{"formula": "Rh1 Sc1 Te1(100) surface", "sg": "F-43m, no. 216", "xc": "r2SCAN meta-GGA", "γ_surf [J/m²]": 1.17}
{"formula": "Al3 Ni1 Zr2(11-20) surface", "sg": "R-3m, no. 166", "xc": "r2SCAN meta-GGA", "γ_surf [J/m²]": 1.97}
{"formula": "N1 Ti3 Zn2(111) surface", "sg": "P4132, no. 213", "xc": "DFT (PBEsol)", "γ_surf [J/m²]": 2.18}
{"formula": "monoclinic Cu2GeS3(001) surface", "xc": "r2SCAN meta-GGA", "remark": "may be polar", "γ_surf [J/m²]": 0.40}
{"formula": "C36 NbZn2(11-23) surface", "xc": "r2SCAN meta-GGA", "γ_surf [J/m²]": 2.15}
{"formula": "Ba2 H10 Mg3(10-1) surface", "sg": "C2/m, no. 12", "case": "another cut", "xc": "r2SCAN meta-GGA", "γ_surf [J/m²]": 0.66}
{"formula": "B3 W2(112) surface", "sg": "Imm2, no. 44", "xc": "r2SCAN meta-GGA", "γ_surf [J/m²]": 2.44}
{"formula": "Co1 Hf1 Si3(131) surface", "sg": "Cmmm, no. 65", "case": "no spin", "xc": "r2SCAN meta-GGA", "γ_surf [J/m²]": 1.70}